Simulation summary

YFeO4 (space group I41/amd) was studied in r²SCAN+U, where its saturation magnetization equals 0.44 T.
SrPtTe (space group P63/mmc) was studied in r²SCAN+rVV10, where its distance between the nearest platinum and tellurium atoms equals 2.65 Å and its distance between the nearest strontium and platinum atoms equals 3.41 Å.